Calculations on a neutral vacancy on the nitrogen sublattice (site 1 of 4) in ordered In0.75Al0.25N [Pmn21] (32-atom cell, from the pure elements) with DFT-LDA (remark: doubtful: it includes the strain energy of another functional's geometry) yield a defect formation energy of 2.0 eV.

With DFT (PBEsol), we obtain for a neutral vacancy on the lanthanum sublattice in NaLaSe2 (sodium lanthanum selenide) [R-3m] (52-atom cell, from the pure elements) a defect formation energy of 9.0 eV.

Calculations on a neutral Ag interstitial in Ca3Pd7Ag2 [C2/m] (36-atom cell, from the pure elements) with rev-vdW-DF2 (remark: doubtful: it includes the strain energy of another functional's geometry) yield a defect formation energy of 1.0 eV.

With DFT (PBEsol), we obtain for a neutral vacancy on the yttrium sublattice in YTi2Rh2 intermetallic [I4/mmm] (25-atom cell, from the pure elements) a defect formation energy of 3.9 eV.